DFT results

r2SCAN run on Ta2V3Mo (R-3m) finished: mean atomic volume = 15 Å³/atom
HSE06 run on ZnRh₅Sc₂B₂ (P4/mbm, #127), neutral Rh antisite on the Zn site, pure-element reservoirs, 40-atom supercell (remark: doubtful: it includes the strain energy of another functional's geometry) finished: defect formation energy = 2.1 eV
HSE06 run on Sc3SbSe2 (C2/c), (010) surface, 17.6 Å film finished: calculated band-gap energy = 0.0 eV
vdW-DF-cx run on Hg₃STe₂ (100) (Imm2, #44), 11.2 Å thin film finished: ionization potential = 5.1 eV
LDA run on Al₂PtRh (P4/mmm, #123) (remark: doubtful: the cell and its end members may not have kept one structure) finished: ΔE_mix vs. Pm3̄m RhAl and Pm3̄m PtAl = -5.894 meV per atom
r2SCAN run on AlMn₂Mo (110) (Fm3̄m, #225), 8.2 Å thin film (remark: doubtful) finished: magnetization M = 1.5 Bohr magnetons per atom
r2SCAN run on MoW₂TaP₄ (P6̄m2, #187) finished: mean atomic volume = 15 Å³/atom
r2SCAN run on PdPt₄MgSb (P4/mmm, #123) finished: lattice parameter a = 3.960 angstrom, c = 7.541 angstrom
PBEsol run on Al₂InN₃ (Cm, #8) finished: mean atomic volume = 12 Å³/atom
HSE12+SOC run on AlBaSiF (100) (P4/nmm, #129), 12.6 Å thin film finished: calculated minimum direct band gap = 0.413 eV
PET-MAD-S 1.6 (machine-learned potential) run on ordered Sn₀.₄Ge₀.₂Si₀.₄ (P1, #1), neutral Sn antisite on the Ge site (next to 2 Si and 2 Sn), pure-element reservoirs, 30-atom supercell finished: defect formation energy = 0.1 eV
optB88-vdW run on NiSrSe₂ (Cmcm, #63) finished: D(E) averaged from about 0.4 eV below to about 0.4 eV above EF = 0.488 states/eV per atom
HSE06 run on 1T-TiSe₂, substitutional Mn on the Ti site, 1 out of 9 finished: D(E) averaged from about 0.4 eV below to about 0.4 eV above EF = 0.156 states/eV per atom, spin polarisation near the Fermi level = 38.84 %, total magnetic moment per cell = 3.1 Bohr magnetons, maximum atom-resolved spin moment = 3.666 Bohr magnetons
HSEsol run on ZrGd₂O₅ (001) (Cmcm, #63), 16.3 Å thin film finished: magnetization M = 1.8 Bohr magnetons per atom
HSE12s run on Hf4O, (010) film, about 14 Å thick, with Ti for the outermost Hf (remark: doubtful: this k-mesh is coarse for a metal) finished: work function Φ = 2.9 eV
PBEsol run on GaNiTlF₆ (P312, #149), neutral Li interstitial, pure-element reservoirs, 27-atom supercell finished: defect formation energy = -1.8 eV
revPBE0 run on PdCs₂H₂ (I4/mmm, #139), neutral missing Pd atom, cell size N_atoms = 25 finished: calculated largest energy gap near the Fermi level = 2.981 eV, calculated gap between the highest occupied and lowest unoccupied levels = 2.981 eV
PET-OMat-S (machine-learned potential) run on CuPtCo (I4mm, #107) finished: mean atomic volume = 13 Å³/atom
r2SCAN run on InAgScY (F4̄3m, #216), neutral Ag antisite on the In site, cell size N_atoms = 32 finished: D(E) averaged from about 0.4 eV below to about 0.4 eV above EF = 0.757 states/eV per atom
r2SCAN run on Cd3STe2 (P1), P substituting for Te (site 1 of 4), 1 in 8 finished: lattice parameter a = 4.415 angstrom, unit-cell parameter b = 7.720 angstrom, c = 11.64 angstrom, ⟨dNN⟩ (dopant site, 4-fold coordination) = 2.511 angstrom, volume change per atom = -3.028 %
PBEsol run on B-Ta₂O₅ (001), 13.4 Å thin film finished: conduction band minimum below the vacuum level = 5.8 eV [experimental value: Ta2O5 (phase not stated): electron affinity 3.2 eV]
TM run on Pd₄Pt₃Hf (010) (Immm, #71), 9.9 Å thin film (remark: doubtful: it includes the strain energy of another functional's geometry) finished: surface energy σ = 2.4 J m⁻²
HSE06+D3(BJ) run on AlGaSe₃ (C2/m, #12), atomically thin sheet, thickness 1 layer finished: calculated band-gap energy = 2.7 eV
r2SCAN run on NiPt₂Co (101̄0) (R3̄m, #166), 7.7 Å thin film finished: D(E) averaged from about 0.2 eV below to about 0.2 eV above EF = 0.823 states/eV per atom, spin polarisation near the Fermi level = -59.59 %, maximum atom-resolved spin moment = 2.253 Bohr magnetons
HSE06 run on CuZr₈ (100) (I4/mmm, #139), 4.7 Å thin film finished: calculated band-gap energy = 0.0 eV
r2SCAN run on PtFeTi₂Sb₂ (110) (I4̄2d, #122), 8.5 Å thin film finished: ionization potential = 4.4 eV
r2SCAN run on Ir₄LaSe₈ (R3̄m, #166), substitutional I on the Se site (site 1 of 2), 1 out of 16 finished: D(E) averaged from about 0.4 eV below to about 0.4 eV above EF = 0.279 states/eV per atom
r2SCAN+rVV10 run on L12 Ir₃Ti (111) (Pm3̄m, #221), 6.6 Å thin film finished: work function Φ = 5.2 eV
PBEsol run on Sn₄CuCo (P4/mmm, #123), substitutional Mn on the Cu site, 1 out of 4 finished: substitutional energy = 0.3 eV
HSE06 run on BaPtPdAl2 (Cmme), Sr substituting for Ba, 1 in 6 finished: D(E) averaged from about 0.4 eV below to about 0.4 eV above EF = 0.474 states/eV per atom
N12 run on ordered Ba₀.₅Sr₀.₅Ge (Pmc2₁, #26), neutral missing Ba atom, pure-element reservoirs, 32-atom supercell (remark: doubtful: it includes the strain energy of another functional's geometry) finished: defect formation energy = 2.2 eV
EAM (force field) run on Ni₁₂CoFe₃ (Amm2, #38) finished: shear sound speed (polycrystalline) = 2.886 km s⁻¹, θD from the mean sound velocity = 431.4 K